At the HSE06 level, LiTiCu4 (space group F-43m) shows a formation energy of 0.08 eV per atom.
At the r²SCAN level, Cs3Rb5Te4 (space group Pm) shows a lowest optical phonon at the zone centre (negative if imaginary) of 15.89 cm⁻¹.
At the HISS level, Ti4Si2CN (space group #164) (remark: without LO-TO splitting) shows a highest zone-center phonon of 685 cm⁻¹.
At the LDA level, Zn2YSi (space group #38) (remark: doubtful: it includes the strain energy of another functional's geometry) shows a formation energy of -0.43 eV per atom.
At the LDA level, LuCoH6 (space group R-3m) shows an elastic Debye temperature of 509.5 K.
According to CAM-B3LYP, Mg7Se2Te5 (space group #160) (remark: doubtful: the k-mesh, or the interpolation on it, may be too coarse) has a computed band gap of 7.75 eV.
According to r²SCAN, Hf3TiC2N2 (space group Pmm2) (on the lattice of Hf3ZrC2N2) has an electron-phonon coupling constant λ of 0.424 and an electrons' mean free path at 300 K of 7.247 nm.
According to rVV10, TiSnTe4 (space group P3m1) has a lowest optical phonon at the zone centre (negative if imaginary) of 15.16 cm⁻¹.
At the MACE-MPA-0 (machine-learned potential) level, SrBiBS4 (space group C2/m) (remark: without LO-TO splitting) shows a highest zone-center phonon of 822 cm⁻¹.
At the HSE06 level, Sr2OPo (space group #129) shows a computed smallest direct gap of 2.636 eV.
At the HSEsol level, In4Pt (space group #221) shows a computed band gap of 0.00 eV.
At the vdW-DF3-opt1 level, NiAs-type AlAs shows a density of states within about 0.2 eV of the Fermi level of 0.212 states/eV per atom and a mean Fermi velocity of 6.111 10⁵ m/s.
According to r²SCAN, Zn3Ru6TaZr2 (space group #65) has a formation energy of -0.36 eV per atom.
According to HSE06, InAl4Sb5 (space group Imm2) (-1.5% biaxial strain in the (001) plane) has a computed smallest direct gap of 1.740 eV.
According to PBEsol, NaO2Cl (space group #15) (under uniaxial strain of +1% in the [001] direction, other dimensions fixed) has a static dielectric constant of 4.9.
At the HSE06 level, Al5InN6 (space group #156) shows a computed smallest direct gap of 2.715 eV.
According to PBEsol, ε-FeSi-type NiSi (+2.4% strain applied along the [111] axis) has a density of states within about 0.2 eV of the Fermi level of 0.341 states/eV per atom, an energy relative to the unstrained cell of 3.989 meV/atom and a uniaxial stress, positive in tension of 4.508 GPa.
At the r²SCAN level, CdAg2GeTe2Se2 (space group #5) shows a computed band gap of 0.25 eV.
At the PBEsol level, PbNaCl3 (space group #6) (remark: doubtful) shows a hole mass (harmonic mean over directions) of 1.455 m_e.
According to LDA, SnHfO4 (space group #119) (remark: doubtful: it includes the strain energy of another functional's geometry) has a formation energy of -2.87 eV per atom.
At the PBEsol level, MgZnCd2Te4 (space group Pm) shows a hole mass (harmonic mean over directions) of 0.256 m_e, a shear modulus (Hill average) of 14.72 GPa, a Young's modulus (Hill average) of 39.51 GPa, a highest zone-centre vibration of the computed cell of 258.1 cm⁻¹, an energy of mixing from MgCdTe2 and ZnCdTe2 in the Pmc21 structure of 5.405 meV/atom and a Poisson's ratio (Hill average) of 0.342.
At the HSE06 level, CuTiZr2 (space group #123) ((100) biaxial strain, ε = +3%) shows a volume of 19.5 Å³ per atom.
According to CHGNet 0.3.0+D3(BJ) (machine-learned potential), As2SSe2 (space group #166) ((0001) biaxial strain, ε = +1.5%) has a lowest optical phonon at the zone centre (negative if imaginary) of -152.3 cm⁻¹.
According to HSE06, Al3Rh2Ir (space group #65) has a density of states within about 0.2 eV of the Fermi level of 0.171 states/eV per atom.